compound & symmetry & case & theory & remark & result \\
\hline
hexagonal ZrB$_2$ & P6/mmm & dissolved Sn, chemical potentials bounded by the elemental phases or spontaneous vacancy formation, competing compounds not considered & PBEsol on r2SCAN geometries & the same calculation in r2SCAN missed its lab check; may not be converged with the cell's size; this route is in doubt & activation energy for Zr-vacancy-mediated diffusion at equilibrium under Zr-rich conditions, referenced to the most stable site 11.81 eV; equilibrium activation energy for diffusion by the Zr vacancy mechanism, relative to its most stable site (B-rich limit) 7.25 eV \\
cubic ZrC & Fm$\bar{3}$m & dissolved Zn, chemical potentials bounded by the elemental phases or spontaneous vacancy formation, competing compounds not considered & r²SCAN & this method missed its lab check; this route is in doubt & activation energy for Zr-vacancy-mediated diffusion at equilibrium under Zr-rich conditions, referenced to the most stable site 12.11 eV; equilibrium activation energy for diffusion by the Zr vacancy mechanism, relative to its most stable site (C-rich limit) 8.67 eV \\
ZrN & Fm-3m & dissolved Y, rich limits set by the pure elements or spontaneous vacancies, ignoring other compounds & RPBE on r2SCAN geometries & the same calculation in r2SCAN missed its lab check & activation energy for Zr-vacancy-mediated diffusion at equilibrium under Zr-rich conditions, referenced to the most stable site 6.03 eV; equilibrium activation energy for diffusion by the Zr vacancy mechanism, relative to its most stable site (N-rich limit) 4.06 eV \\